Formula; Space group; Case; Theory; Remark; Calculated band gap [eV]; measured
rhombohedral lanthanum oxide fluoride; -; -; DD-r2SCANH; -; 7.01; -
MnFeGa; Pnma; -; LDA; -; 0.00; -
C10H24P2O4; C2/m; +2% uniaxial strain along [001], other dimensions held; HSE06+D3(BJ); -; 4.88; -
trigonal HfSnS4; P-3m1, no. 164; -; GW (G0W0@PBEsol); -; 1.85; -
orthorhombic Ag2MgSnS4; Ama2, no. 40; -; HSE; -; 1.45; -
tetragonal BeCdPb2As4; I-4, no. 82; -; r²SCAN; -; 0.00; -
Li8ZrSnO8; Amm2; -; GGA-PBEsol; -; 3.22; -
tetragonal LiCd2GaS4; I-4, no. 82; on the lattice of LiCd2GaSe4; HSE; -; 2.51; -
Sn2Cu5S7; C2; +1.2% biaxial strain in the (100) plane; WC; -; 0.00; Sn2Cu5S7 (C2): optical gap 1.45 eV (film, direct, p-type, 5.3e20 cm-3 holes, Tauc plot)
Ti3V2N4; C2/m; at 4 GPa; PBEsol+DMFT; -; 0.00; -
rhombohedral dimanganese trisulfide; R-3c, no. 167; -; HSE12; -; 0.00; -
tetragonal BaVS2H; P4/mmm, no. 123; -; N12; -; 0.00; -
thortveitite-type zinc pyrovanadate; -; -4.5% biaxial strain in the (001) plane; HSE; -; 3.68; -
CoFeAl; I4mm; -; LDA (VWN); -; 0.00; -
B-type Sc2O3; C2/m; -; HSE; -; 5.21; Sc2O3 (cubic, Ia-3): band gap 6.0 eV
monoclinic ordered Sn0.25Ge0.75Se0.75Te0.25; Pm, no. 6; -1.2% biaxial strain in the (001) plane; PBE0@PBE; -; 1.40; -
tetragonal Ta4TiCrFe2; P4/mmm, no. 123; -; GGA-PBEsol; -; 0.00; -
Ca2La2CuAgO8; Amm2; on the lattice of Ba2La2CuAgO8; r²SCAN; -; 0.00; -
trigonal AuAgCl6; P312, no. 149; +0.75% biaxial strain in the (0001) plane; PBEsol0; doubtful; 1.76; -
RbMnSe2; I-4m2; -; HSE; -; 0.00; -
YScCO; R-3m; -; HSE; -; 1.10; -
monoclinic Li2BaGeSTeSe2; Cm, no. 8; on the lattice of Li2BaSiSTeSe2; GGA-PBEsol; -; 0.89; -
rhombohedral In5GaAlP7; R3m, no. 160; -; HSE; -; 1.47; -
IrNi8; I4/mmm; -; HSE; -; 0.00; -